DFT results

With PBEsol, we obtain for monoclinic (P21/c) ZrO2 with Zn on 6.25% of the cation sites and W on 6.25% of the cation sites (stress-free, one quasi-random Zr28Zn2W2O64 cell) (remark: not checked against measurements) an E − E_Pca2_1 of -46.2 meV per formula unit. Calculations on the etch step Cl2(g) → Cl (on the site's neighbour Si and the site's own Sn) + Cl (on the site's own Sn), with the surface's Si-Sn (the named bond) parted (the first reaction of Cl2 near the Sn-Si back bond of (*Si)2SnCl2; once the site has reacted with 1 Cl2; Sn in place of the reacting Si atom) on dimerized Si(100)-(2×1) with one terminal Si-Cl bond per dimer atom (in-plane cell area of 1.18 nm²) with r2SCAN+rVV10 (remark: includes the strain of a crowded layer) yield a vibrational zero-point correction to ΔE‡ with respect to the pre-reaction adsorption complex of -0.01 eV, a ZPE correction to the transition-state energy relative to the separated reactants of 0.01 eV, a vibrational zero-point correction to ΔE_ads of the unreacted molecule of 0.01 eV and a zero-point energy correction to the reaction energy relative to the separated reactants of 0.04 eV. With optB88-vdW//rev-vdW-DF2, we obtain for AlI3 adsorbed on Al-terminated θ-CuAl2(001) precovered with 1.1 iPr-amd per nm² (1.83 nm² cell, iPr-amd: N,N'-diisopropylacetamidinate) (remark: the same calculation in rev-vdW-DF2 missed its lab check on clean surfaces; the surface itself rearranges) an adsorption energy (negative values indicate binding) of -2.60 eV. With DD-PBE0 on HSE06 geometries, we obtain for a complex of a substitutional nitrogen impurity at the oxygen site and a substitutional nitrogen impurity at the oxygen site in hexagonal GeO2 (charge -1, spin 1/2, about C1 symmetry, nucleus: N with 2 Ge at 1.75 Å, part of the defect, 2.83 Å from the atom with the most spin) (remark: this charge is never the stable one) a ¹⁴N isotropic hyperfine coupling constant of 40.2 MHz, a dipolar hyperfine coupling T of ¹⁴N (A∥ = A_iso + 2T) of 3.74 MHz, a ¹⁴N nuclear quadrupole coupling constant of -3.56 MHz and a Voronoi spin population of the atom of 0.082 electrons. Calculations on a Zn atom (bonded to 4 O at 1.85 to 2.13 Å) in amorphous In-Ga-Zn oxide (In:Ga:Zn = 2:3:1) (defect-free, quenched sample 8) with HSE06 on r2SCAN geometries (remark: such values missed their lab check; a learned potential made the glass) yield a ⁶⁷Zn NQCC (C_Q) of -34.9 MHz. With r2SCAN+rVV10, we obtain for wurtzite ZnS with Ca on 25% of the cation sites (stress-free, one quasi-random Zn36Ca12S48 cell) (remark: not checked against measurements) a longitudinal sound velocity v_33^D of 4.99 km s⁻¹. With HSE06 on r2SCAN geometries, we obtain for a Zn atom (bonded to 4 O; 3.10 Å from the defect) at two interstitial H from a split H2 (charge 0; as one H on metal and a hydroxyl; the metals nearest to either H are Zn at 1.7 Å, In at 2.1 Å, In at 2.6 Å, In at 2.8 Å and In at 2.9 Å) in amorphous In-Zn mixed oxide with a molar In-to-Zn ratio of 2:1 (remark: such values missed their lab check; a learned potential made the glass; the sign means little, as η is near 1) a ⁶⁷Zn NQCC (C_Q) of -17.8 MHz. Calculations on the reaction NH2(g) + H* → NH3(g) (abstraction by a radical) at a surface N adatom on InN(0001)-2×2, N adatom structure, H-covered (surface supercell of 1.30 nm²) with rev-vdW-DF2//r2SCAN+rVV10 (remark: not checked against measurements; the surface has already gained unpaired spins) yield a precursor-state adsorption energy before reaction (negative = bound) of -1.31 eV. With r2SCAN+rVV10, we obtain for a short-circuited Mo(110)/wurtzite Al0.67Sc0.33N(0001)/Mo(110) capacitor (8 cation planes thick, ordered alloy with zigzag chains of the rarer cation, bcc Mo strained to fit the film, abrupt single-domain model, with Ru in place of the metal of the electrode's first plane at its top interface, polarized away from the top interface, planes counted from the interface that the polarization points away from) (remark: not checked against measurements; an electrode reconstructed) a polar cation–anion offset (out of plane, cation plane no. 7) of 0.50 angstrom and a polar cation–anion offset (out of plane, cation plane no. 8) of 0.53 angstrom. With HSE06, we obtain for two adjacent substitutional Cl atoms on S sites within the same S layer of suspended single-layer 2H-MoS2 (remark: such values missed their lab check) a trap level E_t − E_v (0/-1) of 2.35 eV, a trap depth E_c − E_t (0/-1) of -0.13 eV and an absolute (0/-1) transition level (vacuum level = 0) of -4.03 eV. With rev-vdW-DF2//r2SCAN+rVV10, we obtain for the reaction O-H* + SnMe(NMe2)3 → O-SnMe(NMe2)2* + HNMe2 (first ligand exchange) on hydroxylated bixbyite In2O3(111) with 3.4 bridging OH/nm² (surface supercell of 1.78 nm²) (remark: r2SCAN+rVV10 missed its lab check on barriers; a barrierless path may exist; the path ends above the lowest product, and the step's own rise may be far lower; the saddle may be that of another motion) an effective energy barrier including the desorption step (largest climb from any state to any later state) of 0.78 eV. Calculations on interstitial K in HfZrO4 (P-1) (an ordered alloy) with HSE06 (remark: a lower state may be missing; the carriers may be the host's own; this method missed its lab check on levels) yield a zero-phonon line for hole capture in charge state 0 of 4.83 eV, a lattice relaxation energy for hole capture by the 0 charge state of 0.76 eV, a PL peak position for radiative hole capture by the 0 charge state of 4.07 eV and an emission linewidth at 300 K for hole capture by the 0 charge state of 0.58 eV. With rev-vdW-DF2, we obtain for the band of the Al-O stretch of OH bonded to two Al (3 modes per cell) at the reacting site after the step O-H* + HfI4 → O-HfI3* + HI on hydroxylated α-Al2O3(0001) surface with 15.3 bridging OH groups per nm² (simulation cell of 1.4 nm²) (remark: not checked against measurements; the product may have lower forms; less sure, as it couples to atoms that were held) an IR intensity per cell from the dynamic dipole normal to the surface of 21 km/mol. Calculations on the band of the O-H stretch of OH bonded to Si (one mode per cell) at the reacting site after the step Hf-O-H* + TiCl4 → Hf-O-TiCl3* + HCl (earlier: HfCl4 binds at O-H and loses Cl as HCl, then H2O replaces the grafted group's Cl with OH, releasing HCl (three times)) on α-cristobalite SiO2(101) with a single-silanol density of 4.9 nm⁻² (simulation cell of 1.6 nm²) with PBEsol (remark: not checked against measurements; the product may have lower forms; rough, from few k-points) yield an integrated IR absorption intensity per cell, summed over both in-plane polarisations of 300 km/mol. With PBEsol on HSE06 geometries, we obtain for a complex of a substitutional sulfur impurity at the oxygen site and a substitutional tin impurity at the hafnium site in m-HfO2 (charge -1, spin 1/2, on the O site with 3 Hf at a mean 2.08 Å, about C1 symmetry, nucleus: Sn with 4 O at 2.04 to 2.27 Å and 1 S at 2.38 Å, part of the defect and with the most spin) (remark: this charge is never the stable one; the isotropic part lacks core polarization) an isotropic ¹¹⁹Sn hyperfine coupling constant A_iso of -18982 MHz and a ¹¹⁹Sn dipolar hyperfine coupling T (A∥ = a_iso + 2T) of -50.2 MHz. With rev-vdW-DF2, we obtain for an ordered monolayer of the carboxylic acid C7HF5O2 (R-COOH → RCOO* + H*, R = pentafluorophenyl, H* on a surface anion) on bare AlN(10-10) surface (3.24 molecules per square nanometre, with 2 in the computational cell) (remark: not checked against measurements) an energy change per molecule on reaction of the gas with the uncoated surface (negative if energy is released) of -4.94 eV and a reaction energy per unit area relative to the uncoated surface and gas-phase molecules (negative = favorable) of -16.0 eV/nm².